Formula; Symmetry; Functional; D_calc [g/cc]; Average nearest-neighbour interatomic distance [angstrom]; Cell length a [angstrom]; c-axis lattice parameter [angstrom]; Average I-site bond length (first coordination sphere) [angstrom]
tetragonal AgCsI2; P4/nmm, #129; r2SCAN; 4.740; 3.119; 5.664; 10.80; 2.973